DFT results

Calculations on the lithium–zinc complex (Li_Ga–Zn_Ga) in GaN (charge -1, spin 1, about Cs symmetry, nucleus: Ga with 4 N at 1.90 to 1.95 Å, 1.95 Å from the atom with the most spin, mean of 2 alike) with PBEsol on HSE06 geometries (remark: the isotropic part lacks core polarization) yield a gallium-69 contact hyperfine constant of -36.0 MHz and an axial hyperfine coupling constant b of ⁶⁹Ga (with A∥ = a + 2b) of 0.98 MHz.

With HSE06, we obtain for the gallium–nitrogen complex (Ga_As–N_As) in GaAs (charge 0, spin 1, about Cs symmetry, nucleus: Ga with 4 Ga at 2.44 to 2.59 Å, part of the defect and with the most spin) (remark: the ground state is unsure; the isotropic part lacks core polarization) a gallium-69 contact hyperfine constant of -86.1 MHz and an axial hyperfine coupling constant b of ⁶⁹Ga (with A∥ = a + 2b) of -41.2 MHz.

With r²SCAN on HSE06 geometries, we obtain for the beryllium–germanium complex (Be_Ga–Ge_Ga) in monoclinic Ga2O3 (charge +1, spin 1/2, on the Ga site with 4 O at a mean 1.84 Å and the Ga site with 4 O at a mean 1.84 Å, about C1 symmetry, nucleus: Ga with 6 O at 1.94 to 2.09 Å, 4.17 Å from the atom with the most spin) (remark: the isotropic part lacks core polarization; in a test radical the isotropic part was over 25% off the all-electron value) a gallium-69 contact hyperfine constant of -7.73 MHz and an axial hyperfine coupling constant b of ⁶⁹Ga (with A∥ = a + 2b) of 0.19 MHz.

Calculations on zirconium-site gallium (Ga_Zr) in m-ZrO2 (charge +1, spin 1, about C1 symmetry, nucleus: Ga with 5 O at 1.89 to 2.13 Å, part of the defect, 2.13 Å from the atom with the most spin) with PBEsol on HSE06 geometries (remark: a lower, rearranged state exists; the isotropic part lacks core polarization) yield a gallium-69 contact hyperfine constant of -40.9 MHz and an axial hyperfine coupling constant b of ⁶⁹Ga (with A∥ = a + 2b) of 0.57 MHz.

With DD-PBE0 on HSE06 geometries, we obtain for P on Ga's site in zinc-blende GaP (space group F-43m) (charge +1, spin 1/2, about C3v symmetry, nucleus: Ga with 4 P at 2.36 to 2.37 Å, 9.86 Å from the atom with the most spin, mean of 3 alike) (remark: the isotropic part lacks core polarization) a gallium-69 contact hyperfine constant of 18.7 MHz and an axial hyperfine coupling constant b of ⁶⁹Ga (with A∥ = a + 2b) of 0.77 MHz.